First-principles data

tetragonal CsNaMg$_{2}$As$_{2}$ (space group P4mm) / r2SCAN+D4 / orientationally averaged effective hole mass (harmonic average) 0.634 mₑ
tetragonal LiSrAs (space group P4/nmm) / HISS+SOC (remark: doubtful) / orientationally averaged effective hole mass (harmonic average) 0.333 mₑ